Q: What does PBE give for the (010) facet of ordered WSi$_{0.5}$Ge$_{1.5}$ (Amm2, No. 38) (9.4 Å film)?
A: The density of states within about 0.2 eV of the Fermi level is 0.576 states/eV per atom.

Q: What does PBEsol give for Ti$_{2}$NbCN$_{2}$ (Immm, No. 71)?
A: The lattice constant a is 3.029 Å, the lattice constant b is 4.295 Å, the lattice constant c is 9.138 Å, the density is 6.388 g/cm³, the mean distance to the nearest neighbour is 2.131 Å and the shortest distance between two atoms is 2.127 Å.

Task: estimate the PBEsol result for neutral antisite Hf on the Zr sublattice (HfZr) in Hf$_{2}$ZrCN$_{2}$ (P3m1, No. 156) (24-atom cell).
Answer: mean outward shift of the defect site's first shell of neighbours -0.022 Å and largest shift of a host atom 0.028 Å

Q: What does PBEsol give for the (11-20) surface of Si2CGe (P3m1) (3.4 Å film)?
A: The ionization potential is 4.9 eV.